rev-vdW-DF2 run on decomposition of adsorbed COOH to adsorbed CO and adsorbed OH on the Rh(100) surface (remark: this method missed its lab check; the saddle is mainly another motion than the bond's breaking) finished: activation energy from the adsorbed reactant = 0.59 eV
ωB97X-D3(BJ) run on the gas-phase protolysis Rh(MeCp)(chd) + N2H4 → Rh(NH2NH)(chd) + MeCpH, MeCpH: 1-methylcyclopentadiene, chd: 1,3-cyclohexadiene finished: entropy of the singlet transition state relative to the separated reactants at 298 K and 1 bar = -168.1 J/(mol K), ΔZPE‡ (singlet, relative to separated reactants) = -8.1 kJ/mol
PBEsol on HSE06 geometries run on α-quartz SiO2, C(Si)–S(O), charge -1, spin 1/2, about C1 symmetry, nucleus: O with 1 C at 1.36 Å and 1 Si at 1.62 Å, 1.36 Å from the atom with the most spin (remark: a lower, rearranged state exists) finished: isotropic hyperfine parameter a for ¹⁷O = -9.07 MHz, anisotropic ¹⁷O hyperfine coupling constant b (A∥ = a + 2b) = -18.1 MHz, ¹⁷O quadrupolar coupling constant CQ = -8.92 MHz, spin density integrated over the atom's Voronoi cell = 0.102 electrons
rev-vdW-DF2 run on Co(acac) adsorbed on Co/Si-terminated CoSi2(110), acac: acetylacetonate finished: nearest surface Si distance from adsorbate Co = 2.29 Å, shortest Co-Co bond length at the adsorbate/surface interface = 2.58 Å, nearest surface Co distance from adsorbate O = 1.99 Å, nearest surface Si distance from adsorbate C = 1.98 Å, nearest surface Si distance from adsorbate O = 1.69 Å, max. C-C bond length (adsorbate) = 1.52 Å
r²SCAN run on amorphous InZnO_x (In/Zn = 1/1), O atom (bonded to 2 In and 2 Zn; 3.00 Å from the defect) at an O vacancy with one H 3.6 Å away (charge -1; as H on metal; the missing O was bonded to 1 In and 3 Zn; the metals nearest to the vacant site are In at 2.0 Å, Zn at 2.1 Å, In at 2.4 Å, In at 2.6 Å and Zn at 3.1 Å) (remark: such values missed their lab check; a learned potential made the glass; it may ionize in a larger cell; metals trap two of the electrons, and in HSE06 such forms are almost never as stable as charge +1) finished: ¹⁷O C_Q = 1.47 MHz, ηQ = 0.67
HISS run on zinc-blende BN, vanadium replacing B, spin-polarized, total moment 0 μB at charge state +2 and 1 μB at charge state +1 (remark: such values missed their lab check) finished: lattice relaxation energy in charge state +2, starting from the relaxed structure of charge state +1 = 0.57 eV, S (q = +2, from the q = +1 geometry) = 4.9, energy of the effective phonon mode at charge +2, 1D configuration coordinate for the +2/+1 transition = 106 meV, lattice relaxation energy in charge state +1, starting from the relaxed structure of charge state +2 = 0.62 eV, S (q = +1, from the q = +2 geometry) = 5.1, energy of the effective phonon mode at charge +1, 1D configuration coordinate for the +2/+1 transition = 111 meV
r²SCAN+rVV10 run on PdCl2(s) (Pnnm), etch reaction PdCl2(s) + DME(g) → PdCl2(DME)(g) (DME = 1,2-dimethoxyethane) finished: overall reaction energy per removed atom = 0.94 eV
r²SCAN run on 2H-MoS2 (P63/mmc), N on S's site next to Re on Mo's site, 2H polytype, at the measured lattice, charge 0, Cs symmetry, atom: the defect's N, with 1 Re and 2 Mo as neighbours finished: largest wavenumber from the one-atom partial Hessian (rest of the lattice frozen) = 565 cm^-1, Einstein-oscillator wavenumber ν̃_E for one atom vibrating along its second-stiffest axis in an otherwise rigid lattice = 543 cm^-1, Einstein-oscillator wavenumber ν̃_E for one atom vibrating along its axis of smallest force constant in an otherwise rigid lattice = 530 cm^-1
r²SCAN+rVV10//rev-vdW-DF2 run on reaction cyclo[C(CH2)CCHCHCH]* → cyclo[CCCHCHCH]* + CH2* on Si-terminated ZrSi2(021) (axes c < a < b) (remark: not checked against measurements) finished: reaction energy with each species adsorbed separately = 0.19 eV
HSE06 run on near-interfacial O_i defect in a heterostructure of a-Al2O3 on bixbyite In2O3(001), 0.0 Å into the amorphous Al2O3 from interface 2, bonded to 2 Al + 1 O at charge +2, bonded to 4 In at charge -2 (remark: one site in one model; its depth differs with its charge; this method missed its lab check) finished: isotropic 17O hyperfine parameter at the most spin-polarized atom in charge state -1 = -46.5 MHz
r²SCAN-D4/SMD//B3LYP-D4 run on aqueous process yielding Si(SiH3)(OSiH3)2(OP(O)(OH)2) + SiH3(OH) from H3PO4 + Si(SiH3)(OSiH3)3, purely implicit solvation in pure water, undissociated molecules at 1 M (remark: checked against only a few measurements) finished: change in Gibbs energy on reaction at 25 °C = 15.5 kJ/mol
r²SCAN+rVV10 run on wurtzite AlN with Zn on 16.7% of the cation sites and Ti on 16.7% of the cation sites, (0001) film at +3% biaxial strain, one quasi-random Al32Zn8Ti8N48 cell finished: average Bader charge of Al = 2.50 e
r²SCAN run on cubic BN (F-43m) with Si/(Si+B) = 3.12% (2.7×10²¹ cm⁻³), periodic neutral impurities, r2SCAN lattice of the undoped host, spin-orbit coupling neglected (remark: not checked against measurements) finished: free electrons per dopant = 1
transition-state theory with Eckart tunneling on ωB97M-V//ωB97X-D3(BJ) run on gas-phase protolysis of Ir(cod)Cp by HCOOH to Ir(HCOO)(cod) + C5H6, cod: 1,5-cyclooctadiene (remark: this method missed its lab check on rates; part of the path wasn't followed, so the barrier may be higher) finished: common logarithm of the limiting high-pressure reaction probability per collision at 100 °C = -21.0, common logarithm of the limiting high-pressure reaction probability per collision at 200 °C = -17.9, common logarithm of the limiting high-pressure reaction probability per collision at 300 °C = -15.9, common logarithm of the limiting high-pressure reaction probability per collision at 400 °C = -14.4
DD-PBE0 on HSE06 geometries run on HfO2 (Pca21), Ti(Hf)–Zr(Hf), charge +1, spin 1/2, about C1 symmetry, nucleus: Zr with 7 O at 2.01 to 2.51 Å, part of the defect, 4.68 Å from the atom with the most spin (remark: hardly checked against measurements for such a metal; a lower, rearranged state exists; the isotropic part is numerically unsure by about 3 MHz; the electron may be partly the host's own; the isotropic part lacks core polarization) finished: ⁹¹Zr isotropic hyperfine coupling constant = -0.06 MHz
r²SCAN run on rock salt Al0.67Sc0.33N with As on 4.17% of the anion sites, zero pressure, one Al32Sc16N46As2 SQS (remark: not checked against measurements) finished: unit-cell parameter a = 4.296 Å
LAK on r²SCAN geometries run on bulk GaP (F-43m) in which Sn substitutes for 6.25% of the Ga (N_Sn = 1.5×10²¹ cm⁻³), periodic neutral impurities, r2SCAN lattice of the undoped host, spin-orbit coupling neglected (remark: not checked against measurements) finished: free electrons per dopant = 1
RPBE run on diffusion of magnesium along the Σ3 (112)[1-10] symmetrical tilt grain boundary in face-centered cubic copper (remark: the same calculation in r2SCAN missed its lab check) finished: Mg_Cu–V_Cu pair migration barrier along [1-10] = 0.47 eV, Mg_Cu–V_Cu pair migration barrier along [11-1] = 0.89 eV, activation energy for migration of the Mg interstitial or interstitialcy along [1-10] = 0.64 eV, activation energy for migration of the Mg interstitial or interstitialcy along [11-1] = 0.85 eV
PBE0-D3(BJ)//ωB97X-D3(BJ) run on the gas-phase silylation Ni(tmeda)Cl2 + SiH4 → Ni(tmeda)(SiH3)Cl + HCl, tmeda: tetramethylethylenediamine (remark: not checked against measurements) finished: H(TS) − H(separated reactants) at 298 K on the singlet (S = 0) surface = 136.1 kJ/mol
optB88-vdW on rev-vdW-DF2 geometries run on unfunctionalized NiAl(110), ordered monolayer of the phosphonic acid C4H11O3P (R-PO(OH)2 → RPO3* + H2, R = butyl), 3.46 molecules/nm², 2 per cell (remark: this kind of calculation missed its lab check; such changes were mostly too negative; noisy by about 0.05 eV; the molecules pull a cation off the surface, and may etch it) finished: overlayer-induced change in work function ΔW = -1.73 eV
rev-vdW-DF2 run on SiBr2Cl adsorbed on Si-terminated HfSi(210) (axes b < c < a) (remark: this method missed its lab check; some starts fell apart, so it may be short-lived) finished: formation energy relative to HCl(g), SiH4(g), HBr(g) and H2(g) = -4.49 eV
PBEsol run on Ru (P63/mmc), cobalt impurity atom on the (0001) facet, (01-19) vicinal slab, no reconstruction, alternating A/B steps, avg. terrace width 10.5 Å, step type: B (close-packed, triangular microfacet), 1 Co per 8.1 Å of step, site: step-edge Ru (substitutional) (remark: converged only to about 0.04 eV) finished: work function change relative to the clean surface = 0.01 eV
r²SCAN run on V_O + 2 H near the a-La2O3/a-HfO2 interface, a-HfO2 side of interface 1, d = 0.5 Å (remark: one site in one model; a metastable level in HSE06; its depth differs with its charge; the same calculation in HSE06 missed its lab check) finished: trap energy ET − EV for the +1/0 transition, with respect to the a-La2O3 valence band = 1.03 eV
LAK on r²SCAN geometries run on amorphous InGaO_x (In/Ga = 1/2), In atom (bonded to 6 O; 3.98 Å from the defect) at interstitial H (charge -1; as a hydroxyl; nearest metals In at 2.5 Å, In at 2.5 Å, Ga at 2.5 Å, Ga at 2.6 Å and In at 2.6 Å) (remark: such values missed their lab check, which had only other elements; a learned potential made the glass; metals trap two of the electrons, and in HSE06 such forms are almost never as stable as charge +1) finished: ¹¹⁵In quadrupolar coupling constant C_Q = 275 MHz